Computed values

TiNbGe2Si2 (space group C2, #5) by DFT (r2SCAN) => average nearest-neighbor distance at the 10-coordinate Nb site 2.749 Å
W2Nb2GeSi7 (space group Pm, #6) by DFT (PBEsol) => average nearest-neighbor distance at the 10-coordinate Nb site 2.668 Å